Calculated properties

[WC] Co (Fm-3m), spins alternating (111) planes (remark: doubtful: it includes the strain energy of another functional's geometry): energy relative to the ferromagnetically initialized state = 178.1 meV per Co atom
[DFT-LDA] L10 PtCo, spins alternating (100) planes (remark: doubtful: it includes the strain energy of another functional's geometry): energy relative to the ferromagnetically initialized state = 72.64 meV per Co atom